DFT results

Crystal  Space group  Case  Method  Energy relative to the C2 order with 62% unlike pairs [meV/atom]
Ga₄Al₃As₇  C2  C2 ordered phase, 48% dissimilar pairs  DFT-PBEsol  -0.702